Computed values

rev-vdW-DF2 run on intermetallic Hf6RhSn2 in P-62m, No. 189, niobium substituting for hafnium (13-fold site), 1/18 substitution (remark: doubtful: it includes the strain energy of another functional's geometry) finished: energy of substitution = 0.5 eV